PET-OMat-S (machine-learned potential) predicts that In2Al5GaAs8 [No. 44] has a bulk modulus B of 61 GPa. PET-OMat-S (machine-learned potential) predicts that MnFeCo [P3m1] has a bulk modulus B of 190 GPa. PET-OMat-S+D3(BJ) (machine-learned potential) predicts that Y2Ni2SiTe [No. 160] has a bulk modulus B of 100 GPa. PET-OMat-S+D3(BJ) (machine-learned potential) gives ordered CdAs1.5P0.5 [No. 5] a bulk modulus B of 41 GPa. DFT (PBEsol) gives NaScHgCd [No. 99] a bulk modulus B of 38 GPa. DFT (PBEsol) predicts that NaLiGeTeO6 [No. 146] has a bulk modulus B of 51 GPa. PBE+D3(BJ) predicts that BiTaS4 [No. 8] has a bulk modulus B of 37 GPa. PET-OMat-S (machine-learned potential) predicts that L12 FeNi3 [Pm-3m] has a bulk modulus B of 161 GPa. DFT (PBE) predicts that ordered TiSi0.5Ge0.5 [No. 12] has a bulk modulus B of 123 GPa. MACE-MPA-0 (machine-learned potential) gives Li2IrReO6 [No. 148] a bulk modulus B of 152 GPa. DFT (PBE) gives Sb4SeSTe4 [No. 6] a bulk modulus B of 13 GPa. DFT (PBE) gives SnSiGe2 [Cm] a bulk modulus B of 57 GPa. DFT (PBE) predicts that Be10HfZr [P6/mmm] has a bulk modulus B of 129 GPa. r2SCAN+rVV10 predicts that chalcopyrite AgInSe2 [No. 122] has a bulk modulus B of 54 GPa. Experiment gives AgInSe2 (I-42d) a bulk modulus of 42 GPa (chalcopyrite). DFT (PBEsol) gives ordered Hf0.5Zr0.5N [No. 123] a bulk modulus B of 280 GPa. PET-OMat-S (machine-learned potential) gives CoCuSi2 [No. 26] (remark: doubtful: it relaxed to a cell whose proportions differ from the given one's by over 8%) a bulk modulus B of 144 GPa.